Y9In3N2 (space group P-3m1) was studied in r²SCAN+rVV10, where its DOS near EF (about ±0.4 eV) equals 0.691 states/eV per atom.

Within DFT-HSE06, the (010) surface of Y3RhNi (space group P21/m) (5.9 Å film) (remark: doubtful: it includes the strain energy of another functional's geometry) is found to have an E_surf of 1.11 J/m^2.

tetragonal Gd₂Mo₃O₁₂ was studied in RS-DDH, where its theoretical widest DOS gap near the Fermi level EF equals 5.981 eV, its theoretical gap between the highest occupied and lowest unoccupied levels equals 5.981 eV and its maximum site-projected spin moment equals 6.927 Bohr magnetons.

the (100) Ti₃Zn₂Ga surface (space group Cmmm) (7.9 Å thin film) was studied in DFT-HSE06 (remark: doubtful: it includes the strain energy of another functional's geometry), where its E_surf equals 1.89 J/m^2.

Within DFT-PBEsol, the (001) Sr₄Ag surface (space group I4/m) (8.1 Å thin film) is found to have a theoretical E_gap of 0.00 eV.

Within MACE-MPA-0 (machine-learned potential), Sc2GeTe (space group P63/mmc) is found to have a minimum optical phonon frequency ω_min at the Γ point (imaginary modes negative) of 74.95 cm^-1.

the (100) SrCo₂Ga₅ surface (space group Immm) (5.9 Å thin film) was studied in DFT-r2SCAN, where its E_surf equals 1.22 J/m^2.

The (001) surface of Au8ZnAl2 (space group P-1) (13.2 Å film) was studied in DFT-HSE06 (remark: doubtful: it includes the strain energy of another functional's geometry), where its E_surf equals 0.97 J/m^2.

A Ru_Ni center in Ni₂In₃ (space group P-3m1) (1 of 12 replaced) was studied in DFT-HSE06 (remark: doubtful), where its energy of substitution equals 0.48 eV.

Within DFT-PBEsol, a Sr_Lu center in scheelite LuVO₄ (1 of 4 replaced) is found to have a net spin magnetisation per cell of 0.978 Bohr magnetons and a maximum site-projected spin moment of 0.107 Bohr magnetons.

Within MACE-MPA-0 (machine-learned potential), a (10-11) slab of Gadox (Gd₂O₂S) (8.9 Å thin film) is found to have an E_surf of 1.48 J/m^2.

the (110) WRu₂Al surface (space group Fm-3m) (10.7 Å thin film) was studied in DFT-r2SCAN, where its workfunction equals 4.83 eV.

Within SCAN+rVV10, Br substituting for Te (site 1 of 3) in a sheet of Pt4S2Se3Te3 (1 in 6) (remark: doubtful) is found to have a workfunction of 4.18 eV.

LuInI6 (space group C2) was studied in r²SCAN+D3(BJ), where its conduction-band effective mass equals 1.26 m_e.

A neutral In-on-Cu antisite (site 3 of 3) in MgCu9In2 (space group C2/m) (36-atom cell, from the pure elements) was studied in WC (remark: doubtful: it includes the strain energy of another functional's geometry), where its defect formation enthalpy ΔHf equals 0.51 eV.

the (010) SrLaGa₂ surface (space group P2₁/m) (4.3 Å thin film) was studied in DFT-r2SCAN, where its E_surf equals 0.85 J/m^2.

Within DD-RSH-CAM, wurtzite-derived ZnSiN₂ is found to have a theoretical widest DOS gap near the Fermi level EF of 5.609 eV and a theoretical gap between the highest occupied and lowest unoccupied levels of 5.609 eV.

A V_O⁰ center (site 4 of 4) in AgSO₄ (space group P-1) (36-atom supercell) was studied in r²SCAN+D3(BJ), where its DOS near EF (about ±0.4 eV) equals 0.280 states/eV per atom.

Within DFT-PBEsol, N substituting for S in TiS (space group P-6m2) (1 in 18) is found to have an energy of substitution of 1.39 eV.

the (110) B1 AmP surface (10.0 Å thin film) was studied in DFT-HSE06, where its DOS near EF (about ±0.2 eV) equals 0.261 states/eV per atom, its DOS spin polarization near EF equals 91.88 % and its maximum site-projected spin moment equals 5.942 Bohr magnetons.

Within vdW-DF2, IrSn₂Pb₂ (space group Pnc2) is found to have a heat of formation of 0.06 eV/atom.

the (010) ScAsTe surface (space group Pnma) (3.9 Å thin film) was studied in MS1 (remark: doubtful: it includes the strain energy of another functional's geometry), where its E_surf equals 0.65 J/m^2.

AgCrSnSe₄ (space group Imma) was studied in DFT (LDA), where its DOS near EF (about ±0.4 eV) equals 0.338 states/eV per atom, its DOS spin polarization near EF equals 24.83 % and its maximum site-projected spin moment equals 2.865 Bohr magnetons.

Within MACE-MPA-0 (machine-learned potential), a neutral La-on-Ag antisite in La5Ag2Zn (space group I4/mcm) (32-atom cell, from the pure elements) is found to have a defect formation enthalpy ΔHf of 0.81 eV.

Na substituting for Mn in D019 Mn3Ga (space group P63/mmc) (1 in 18) was studied in PET-OMat-S (machine-learned potential) (remark: not the ground state), where its energy of substitution equals 2.47 eV.

Within LDA (VWN), SnMoS3Se (space group C2/m) is found to have a DOS near EF (about ±0.4 eV) of 0.500 states/eV per atom.

Within DFT-r2SCAN, Nb₅WC₂N₄ (space group Imm2) is found to have a DOS near EF (about ±0.4 eV) of 0.311 states/eV per atom.

YNbSi (space group I4/mmm) was studied in PET-OMat-S (machine-learned potential) (remark: without LO-TO splitting), where its highest-frequency Γ mode without LO–TO splitting equals 294 cm^-1.

Within HISS, NiCu₂Al (space group R3m) is found to have a DOS near EF (about ±0.2 eV) of 0.229 states/eV per atom and an average Fermi velocity of 9.610 10⁵ m/s.

Within DFT-PBEsol, Pd3Zn2Al2 (space group R-3m) is found to have a theoretical E_gap of 0.00 eV.

Within DFT-r2SCAN, a V_K⁰ center (6-fold site) in K₃Cu₂O₄ (space group Cmcm) (36-atom supercell) is found to have a mean outward relaxation of the nearest neighbours around the defect of 0.134 Å and a maximum host-atom displacement Δr_max of 0.241 Å.

Ga substituting for Zn in ZnInGeAs3 (space group Cm) (1 in 6) was studied in r²SCAN+SOC (remark: doubtful: it includes the strain energy of another functional's geometry), where its energy of substitution equals 0.16 eV.